Calculated properties

| Compound | System | Method | Remark | Result |
|---|---|---|---|---|
| OH-terminated α-cristobalite SiO$_{2}$(101) with 4.9 single Si-OH groups per nm² | band of the symmetric C-H stretch of CH3 bonded to N (6 modes per cell) at the reacting site after the step O-H* + Mo(NMe2)4 → O-Mo(NMe2)3* + HNMe2, simulation cell of 1.6 nm² | r2SCAN+rVV10 | such values missed their lab check in r2SCAN+rVV10; the product may have lower forms | ν̃_harm of the band's lowest-wavenumber component 2950 cm-1; position of the band's highest-lying mode in the harmonic approximation 2968 cm-1 |
| 2×1-reconstructed (100) face of silicon with one hydrogen atom chemisorbed on every dimer atom | band of the antisymmetric deformation of CH3 bonded to C (12 modes per cell) at the reacting site after the step Si-H* + Mo(NtBu)2(NMe2)2 → Si-Mo(NtBu)2(NMe2)* + HNMe2, simulation cell of 1.2 nm² | r2SCAN+rVV10 | the product may have lower forms | ν̃_harm of the band's lowest-wavenumber component 1450 cm-1; position of the band's highest-lying mode in the harmonic approximation 1499 cm-1; harmonic vibrational frequency for an electric field normal to the surface 1483 cm-1; harmonic vibrational wavenumber for polarisation in the surface plane 1478 cm-1 |